{"compound": "Bi4 O12 Ti3", "space_group": "No. 2", "method": "PBEsol", "B0 [GPa]": 117}
{"compound": "Ni2 O8 Pb1 V2", "space_group": "No. 148", "method": "r2SCAN+U", "B0 [GPa]": 89}
{"compound": "Bi1 I2 Li1 Te1", "space_group": "No. 156", "method": "r2SCAN+rVV10", "B0 [GPa]": 18}
{"compound": "Hf15 O32 Os1", "space_group": "No. 1", "method": "r2SCAN", "B0 [GPa]": 218}
{"compound": "Ga3 Mn1 Ru2", "space_group": "No. 164", "method": "r2SCAN", "B0 [GPa]": 178}
{"compound": "B1 Fe4 Sb2", "space_group": "No. 140", "method": "r2SCAN", "B0 [GPa]": 91}
{"compound": "Gd1 Li1 Mg1 N2", "space_group": "No. 156", "method": "r2SCAN", "B0 [GPa]": 129}
{"compound": "AgIn5Se8", "space_group": "F-43m", "method": "r2SCAN+rVV10", "B0 [GPa]": 63}
{"compound": "TlV4Se4S4", "space_group": "Cm", "method": "r2SCAN", "B0 [GPa]": 26}
{"compound": "In1 Li1 Mg1 S3", "space_group": "No. 44", "method": "r2SCAN+rVV10", "B0 [GPa]": 67}
{"compound": "B8 Ba23 Hg1 O24 Sb8", "space_group": "No. 156", "method": "r2SCAN", "B0 [GPa]": 45}
{"compound": "Cr2 Ni8 O11", "space_group": "No. 2", "method": "r2SCAN+U", "B0 [GPa]": 195}